Computed values

transition-state theory on ωB97M-V//r2SCAN+rVV10 gives the ligand transfer F* + AlH(CH3)2 → H* + AlF(CH3)2, which hands H to a top Al atom (originally bonded to 2 O and 2 F) on fluorinated α-Al2O3(0001), with 10.2 F per nm² (1.37 nm² cell) (remark: r2SCAN+rVV10 missed its lab check on barriers; a higher saddle may lie on the way; a lower path may exist; the products lie above the transition state; the saddle may be that of another motion; the starting site has a lower form) a base-10 logarithm of the forward rate constant in s⁻¹ at 150 °C, with the adsorbed state as the initial state of 10.3, a base-10 logarithm of the forward rate constant in s⁻¹ at 250 °C, with the adsorbed state as the initial state of 10.6 and a base-10 logarithm of the forward rate constant in s⁻¹ at 350 °C, with the adsorbed state as the initial state of 10.8.

transition-state theory on rev-vdW-DF2//r2SCAN+rVV10 gives the reaction N-H* + SiH2Me2 → N-SiHMe2* + H2 (first ligand exchange) on β-Si₃N₄(0001) with NH₂ at 6.0 × 10¹⁴ cm⁻² and NH at 6.0 × 10¹⁴ cm⁻² (1.50 nm² cell) (remark: r2SCAN+rVV10 missed its lab check on barriers) a log_10 k(300 °C) for barrier crossing by the adsorbed reactant (k in s⁻¹) of -0.1 and a log_10 k(400 °C) for barrier crossing by the adsorbed reactant (k in s⁻¹) of 1.6.

transition-state theory on rev-vdW-DF2//r2SCAN+rVV10 predicts that the reaction GeCl3* → GeCl2* + Cl* (decomposition of an adsorbed fragment; the group's Cl moves to a surface Si atom that is two bonds from its site, and its Ge atom bonds to a surface Si atom that is two bonds from its site) at the two atoms of one dimer (Si-GeCl3 and Si-Cl) on Si(001)-(2×1) with no spectator adsorbates around the reaction site (2.36 nm² cell) (remark: r2SCAN+rVV10 missed its lab check on barriers; may be too high, as neighbouring dimers tilt alike at a saddle; the path was followed in a higher electronic state; the surface rearranged as it relaxed) has a common logarithm of the rate constant in s⁻¹ for going from the path's initial state over the barrier at 400 °C of 11.1, a common logarithm of the rate constant in s⁻¹ for going from the path's initial state over the barrier at 600 °C of 11.5, a common logarithm of the rate constant in s⁻¹ for going from the path's initial state over the barrier at 800 °C of 11.8 and a common logarithm of the rate constant in s⁻¹ for going from the path's initial state over the barrier at 1000 °C of 12.0.

transition-state theory on r2SCAN+rVV10 predicts that the reaction O-H* + SiH3(NiPr2) → O-SiH3* + HNiPr2 (first ligand exchange) on 4H-SiC(0001):OH (one OH per top Si) (0.98 nm² cell) (remark: this method missed its lab check on barriers; a higher saddle may lie on the way; a lower path may exist; on the hexagonally stacked one of this polytype's two terraces) has a base-10 logarithm of the rate constant (s⁻¹) at 100 °C, with the adsorbed state as the initial state of 5.1, a base-10 logarithm of the rate constant (s⁻¹) at 200 °C, with the adsorbed state as the initial state of 6.6, a base-10 logarithm of the rate constant (s⁻¹) at 300 °C, with the adsorbed state as the initial state of 7.6 and a base-10 logarithm of the rate constant (s⁻¹) at 400 °C, with the adsorbed state as the initial state of 8.3.

transition-state theory on r2SCAN+rVV10 predicts that the etch step (*Ge)2(*GeH)GeH + HF(g) + H2O(g) → (*Ge)2GeHF + *GeH2 + H2O(g) (HF breaking the Ge-Ge dimer bond, with H2O as the proton's relay) on H-terminated Ge(100)-(2×1) (one H per dimer atom) (1.28 nm² cell) (remark: this method missed its lab check on barriers) has a log10 of the forward rate constant (s⁻¹) at 25 °C, starting from the adsorbed reactant of -12.3 and a log10 of the forward rate constant (s⁻¹) at 600 °C, starting from the adsorbed reactant of 4.0.

transition-state theory on HSE06-D3(BJ)//r2SCAN+rVV10 predicts that the reaction O-AlH2(NMe3)* + H2O → O-AlH(OH)(NMe3)* + H2 (co-reactant's ligand exchange; following O-H* + AlH3(NMe3) → O-AlH2(NMe3)* + H2; the grafted Al is bonded to one O of the surface) on α-cristobalite SiO2(101) with 4.9 single silanols per nm² (1.63 nm² cell) (remark: r2SCAN+rVV10 missed its lab check on barriers; a higher saddle may lie on the way) has a log_10 k(300 °C) for barrier crossing by the adsorbed reactant (k in s⁻¹) of 7.1 and a log_10 k(400 °C) for barrier crossing by the adsorbed reactant (k in s⁻¹) of 7.7.

transition-state theory on HSE06-D3(BJ)//r2SCAN+rVV10 predicts that the reaction H* + H* → H2(g) (recombinative desorption) at neighbouring atoms of two dimers in one row (Si-H and Si-H) on slab of Ge(001)-2×1 with a top layer of Si and H coverage (2.56 nm² cell) (remark: r2SCAN+rVV10 missed its lab check on barriers) has a log k (base 10, s⁻¹), 300 °C of -6.2, a log k (base 10, s⁻¹), 400 °C of -3.2 and a log k (base 10, s⁻¹), 500 °C of -1.0.

transition-state theory on r2SCAN+rVV10 predicts that the ligand transfer O* + CCl4 → O-CCl3* + Cl*, which hands Cl to a top Y atom (originally bonded to 5 O) on clean Y₂O₃(111) surface of the bixbyite phase (1.94 nm² cell) (remark: not checked against measurements; a lower path may exist; the ligand ends on another atom) has a base-10 logarithm of the forward rate constant in s⁻¹ at 150 °C, with the adsorbed state as the initial state of 7.1, a base-10 logarithm of the forward rate constant in s⁻¹ at 250 °C, with the adsorbed state as the initial state of 8.3 and a base-10 logarithm of the forward rate constant in s⁻¹ at 350 °C, with the adsorbed state as the initial state of 9.1.

transition-state theory on RPBE//r2SCAN+rVV10 gives the reaction SiMe3* → SiMe2* + Me* (further dissociation; following SiMe3(NMe2) → SiMe3* + NMe2*; the grafted Si is bonded to one Rh of the surface) on clean rhodium (111) surface (0.99 nm² cell) (remark: not checked against measurements; its electronic state is in doubt; r2SCAN+rVV10's magnetism here may be an artefact) a log k (base 10, s⁻¹), 100 °C of 7.6, a log k (base 10, s⁻¹), 200 °C of 8.5, a log k (base 10, s⁻¹), 300 °C of 9.2 and a log k (base 10, s⁻¹), 400 °C of 9.6.